Crystal; Space group; System; Functional; Remark; Energy relative to the Imm2 order with 50% unlike pairs [meV/atom]
Ta₂NbN₃; Imm2, #44; Imm2 site ordering, fraction of unlike pairs = 42%; PET-OMAD-S (machine-learned potential); -; -0.941
W₂MoN₃; Imm2, #44; Imm2 site ordering, fraction of unlike pairs = 42%; PET-OMAD-S (machine-learned potential); -; -0.211
Ta3CN2; Imm2; Imm2 order with 33% unlike pairs; revTPSS; doubtful: it includes the strain energy of another functional's geometry; 0.873